| Crystal | Symmetry | Case | Theory | Remark | Result | lab value |
|---|---|---|---|---|---|---|
| Mg2Sc2Pd | I4/mmm | - | DFT-PBEsol | - | mean atomic volume 20.7 Å3/atom | - |
| Ag$_{2}$HgO$_{4}$ | No. 88 | Ag-site Cu ($\mathrm{Cu_{Ag}}$), 1 out of 8 | r²SCAN+D4 | - | calculated width of the largest electronic gap close to E$_{F}$ 0.840 eV; calculated electronic gap between occupied and empty levels 0.840 eV | - |
| TiTaAlN | No. 187 | neutral missing N atom ($\mathrm{V_{N}}$), 32-site supercell | DFT-r2SCAN | - | electronic density of states near the Fermi level (within about 0.4 eV) 0.418 states/eV per atom | - |
| Zn$_{3}$Al$_{2}$Sn$_{3}$N$_{8}$ | No. 81 | neutral interstitial Al ($\mathrm{Al_{i}}$), 32-site supercell, all Δμ = 0 relative to the elemental phases | PET-OMat-S+D3(BJ) (machine-learned potential) | - | E$_{f}$ 2.66 eV | - |
| Ba$_{2}$HfTe$_{4}$ | No. 11 | - | DD-r²SCANH | - | calculated width of the largest electronic gap close to E$_{F}$ 2.745 eV; calculated electronic gap between occupied and empty levels 2.745 eV | - |
| Ba4PI5 | C2/m | - | MGGAC | doubtful | direction-averaged hole mass m$_{h}$ (harmonic mean) 4.385 mₑ | - |
| In$_{4}$Al$_{4}$Se$_{7}$S | No. 6 | - | DFT-HSE06 | - | calculated electronic band gap 1.32 eV | - |
| Ag4ZnIn2 | C2/m | (001) surface, 14.6 Å film | SG4 | doubtful | electronic density of states near the Fermi level (within about 0.2 eV) 0.310 states/eV per atom | - |
| Fr$_{2}$KCdF$_{6}$ | No. 87 | neutral missing F atom ($\mathrm{V_{F}}$) (site 1 of 2), 30-site supercell | DFT-PBEsol | doubtful: a label or description may not fit the structure that was computed | electronic density of states near the Fermi level (within about 0.4 eV) 0.556 states/eV per atom | - |
| InGa$_{2}$P$_{3}$ | No. 12 | (100) facet, 6.0 Å thick | r²SCAN+D3(BJ) | doubtful: it includes the strain energy of another functional's geometry | E$_{surf}$ 0.94 J m-2 | - |
| In2Ga2As3Sb | Pmm2 | - | r²SCAN+D3(BJ)-ATM | - | calculated electronic gap between occupied and empty levels 0.060 eV | - |
| La2PtSi2 | C2/m | - | DFT-r2SCAN | - | electronic density of states near the Fermi level (within about 0.4 eV) 0.569 states/eV per atom | - |
| Sc$_{5}$Ni$_{2}$Sn | No. 69 | Ni-site Pd ($\mathrm{Pd_{Ni}}$), 1 out of 8 | MS1 | doubtful: it includes the strain energy of another functional's geometry | substitution energy -0.97 eV | - |
| L12 TaRh$_{3}$ | - | Rh-site Pb ($\mathrm{Pb_{Rh}}$), 1 out of 24 | DFT-r2SCAN | - | electronic density of states near the Fermi level (within about 0.4 eV) 0.534 states/eV per atom | - |
| In$_{2}$O$_{3}$ | No. 148 | (11-20) facet, 8.3 Å thick | DFT-HSE06 | - | calculated smallest direct gap 2.446 eV | bulk In2O3 (cubic bixbyite, Ia-3): optical gap 3.75 eV |
| Nb$_{4}$W$_{3}$ | No. 166 | (0001) facet, 6.5 Å thick | WC | - | work function φ 3.66 eV | - |